Computed values

SevenNet-0 (machine-learned potential) predicts that Cd2SeS (space group F-43m) has an energy relative to the ordered P-4m2 structure of 2.584 meV/atom.

PBEsol predicts that AlGaPAs (space group I212121) has an energy relative to the ordered P-4m2 structure of 1.474 meV/atom.

PBE+D3 predicts that Zn2SSe (space group R3m) (remark: doubtful: it includes the strain energy of another functional's geometry) has an energy relative to the ordered P-4m2 structure of 3.029 meV/atom.

PBEsol gives HfZr3O8 (space group C2/c) an energy relative to the ordered P-4m2 structure of -0.168 meV/atom.

HSE06 gives Al2AsSb (space group R3m) (remark: doubtful: it includes the strain energy of another functional's geometry) an energy relative to the ordered P-4m2 structure of 6.759 meV/atom.

PET-OMAD-S (machine-learned potential) predicts that AlGaP2 (space group F-43m) has an energy relative to the ordered P-4m2 structure of -1.228 meV/atom.

LDA predicts that Ga2PAs (space group F-43m) has an energy relative to the ordered P-4m2 structure of 1.518 meV/atom.

r2SCAN gives Al2PAs (space group R3m) (remark: doubtful: it includes the strain energy of another functional's geometry) an energy relative to the ordered P-4m2 structure of 1.590 meV/atom.

PBE+D3(BJ) predicts that In2SbAs (space group Ima2) (remark: doubtful: it includes the strain energy of another functional's geometry) has an energy relative to the ordered P-4m2 structure of 1.767 meV/atom.

PBE gives GaAlSb2 (space group R3m) an energy relative to the ordered P-4m2 structure of -0.614 meV/atom.

PBE predicts that Mg2SSe (space group F-43m) has an energy relative to the ordered P-4m2 structure of 2.243 meV/atom.

RPBE predicts that Hf3ZrO8 (space group I-42m) (remark: doubtful: it includes the strain energy of another functional's geometry) has an energy relative to the ordered P-4m2 structure of 0.414 meV/atom.

PBEsol0 predicts that HgCdTe2 (space group F-43m) (remark: doubtful: it includes the strain energy of another functional's geometry) has an energy relative to the ordered P-4m2 structure of -0.720 meV/atom.

SevenNet-0 (machine-learned potential) gives CuZnO2 (space group R3m) an energy relative to the ordered P-4m2 structure of -9.729 meV/atom.

r2SCAN gives PbSiGe2 (space group P-4m2) (P222 order) (remark: doubtful: it includes the strain energy of another functional's geometry) an energy relative to the ordered P-4m2 structure of 0.003 meV/atom.